Computed values

Within r²SCAN, Cu2HfSe3 [C2/m] is found to have a hole mass (along b) of 0.36 m_e, a hole mass (at 16° from the normal to the ab plane) of 3.8 m_e and a hole mass (at 16° from a) of 10 m_e.

Within r²SCAN, P2SeO7 [Pa-3] is found to have a bulk modulus of 74 GPa.

Within r2SCAN+rVV10, RaHfAs2 [R-3m] is found to have a field gradient Vzz (Ra) of -28.4 ×10²¹ V/m², a field gradient's asymmetry (Ra) of 0.00, a field gradient Vzz (Hf) of -2.12 ×10²¹ V/m², a field gradient's asymmetry (Hf) of 0.00, a quadrupole coupling size (Hf) of 173 MHz and a highest NQR line (Hf) of 37.0 MHz.

The 119Sn Mössbauer resonance in Ba4Sn5Ge2 [P2/m] was studied in r²SCAN, where its mean isomer shift against CaSnO3 or SnO2 equals 2.32 mm/s.

GdYSe2F2 [P4mm] was studied in r2SCAN shifted to the HSE06 gap, where its calculated onset above band gap equals 0.37 eV, its onset of direct absorption at 10 per μm equals 3.02 eV, its direct absorption at 589 nm equals 0.61 per μm and its efficiency of an ideal solar cell 0.5 μm thick by direct absorption equals 16.9 %.

RbKMoSe4 [P2_1/m] was studied in r2SCAN+rVV10, where its band centre from the valence band top (filled shells, Se 4p) equals -1.95 eV.

Within r²SCAN, Ba3Ni(CN)3 [P63/m] (remark: metallic, and in good metals electrons carry most of the heat) is found to have a bulk over shear modulus of 2.37, a longitudinal sound speed of 4.28 km/s, a transverse sound speed of 2.22 km/s, a mean sound speed of 2.49 km/s, a Debye temperature of 268 K and a minimum lattice thermal conductivity of 0.63 W/(m K).

CaMg3Sn2 [C2/m] was studied in r²SCAN, where its colour CIELAB (L*) equals 81, its colour CIELAB (a*) equals 0.00, its colour CIELAB (b*) equals -3 and its colour CIELAB (C*) equals 3.

Within r²SCAN, Na4BeH6 [Cc] is found to have an energy of formation of -0.26 eV/atom.

Within r²SCAN, KEuPd4 [F-43m] is found to have an interband ε2 (3 eV) of 9.5 and an interband ε2 (5 eV) of 5.3.

Within HSE06, Rb2Sr(CO3)2 [R-3m] is found to have a calculated band gap of 5.95 eV.

Within r²SCAN, BaMg5Al2 [Immm] is found to have an elastic constant (C44) of 12.8 GPa, an elastic constant (C55) of 35.0 GPa and an elastic constant (C66) of 36.0 GPa.

Within r2SCAN+rVV10, AgSn2Te4 [R-3m] is found to have a mean interband ε2 from 800 to 2500 nm of 23.

Within HSE06, Ag5ClF4 [I4/m] is found to have a calculated least direct gap of 1.99 eV and a calculated band gap with spin-orbit coupling of 1.51 eV.

Within r2SCAN+rVV10, Nb2IrTe6 [C2/m] is found to have a reflectance (450 nm) of 40 %, a reflectance (550 nm) of 35 %, a reflectance (633 nm) of 35 % and a reflectance (650 nm) of 35 %.

VZn6 [Fm-3m] was studied in r²SCAN, where its interband ε2 (0.5 eV) equals 17, its interband ε2 (0.75 eV) equals 26, its interband ε2 (1 eV) equals 37, its interband ε2 (1.25 eV) equals 25, its interband ε2 (1.5 eV) equals 17 and its interband ε2 (2 eV) equals 13.

BaCaAuZn [Amm2] was studied in r²SCAN, where its colour CIELAB (L*) equals 80, its colour CIELAB (a*) equals -3, its colour CIELAB (b*) equals 9 and its colour CIELAB (C*) equals 10.

Within r2SCAN+U shifted to the HSE06 gap, RbSr2CoO4 [Cmcm] is found to have a refractive index at 589 nm (along a) of 1.87, a refractive index at 589 nm (along b) of 1.82 and a refractive index at 589 nm (along c) of 1.96.

Within r²SCAN, Sc2VAl3 [R-3m] is found to have a net moment of 0.00 μB/atom.

Within HSE06, RbFe2AuCl8 [P-1] is found to have a calculated band gap of 2.69 eV.

The 193Ir Mössbauer resonance in Co2Ir [Cmcm] was studied in r²SCAN, where its isomer shift against Ir metal (Ir) equals 0.81 mm/s.

Within r²SCAN, ZrMoN2 [Pnma] is found to have a mean interband ε2 from 800 to 2500 nm of 18.

AuInGeS3 [Cmcm] was studied in HSE06, where its calculated least direct gap equals 1.30 eV, its calculated band gap with spin-orbit coupling equals 1.23 eV and its calculated least direct gap with spin-orbit coupling equals 1.26 eV.

Within r2SCAN+rVV10, C12H15ClN4O7 [P-1] is found to have a mean electron mass of 6.70 m_e.

Within r2SCAN+U, CeGaO3 [Pnma] is found to have a bulk modulus of 182 GPa.

VSe4Br [C2/c] was studied in r2SCAN+rVV10, where its nearest neighbours (Se–Se) equals 2.39 Å, its nearest neighbours (V–Se) equals 2.53 Å and its nearest neighbours (Se–Br) equals 2.91 Å.

Within r²SCAN, ZnH4C4O4 [C2] is found to have a bulk modulus of 22 GPa.

Mg4IrCu [I422] was studied in r²SCAN, where its mean Bader basin volume (Mg) equals 8.0 Å³, its mean Bader basin volume (Ir) equals 48.8 Å³ and its mean Bader basin volume (Cu) equals 27.1 Å³.

LaNi2Ir [R-3m] was studied in r²SCAN, where its wavelength (dip in reflectance) equals 390 nm and its reflectance (dip in reflectance) equals 51 %.

monoclinic Na3YCl6 [P21/c] was studied in HSE06, where its calculated band gap equals 6.66 eV.

Within r2SCAN+rVV10, HgSn2Bi2 [C2/m] is found to have a calculated band gap of 0.00 eV.

Within r²SCAN, Sc5CoPd4 [P4/mmm] is found to have a bulk modulus of 117 GPa.